Calculated properties

Calculations on NiGeF4 (Pmn21) with PBEsol+DMFT yield a computed band gap of 5.25 eV.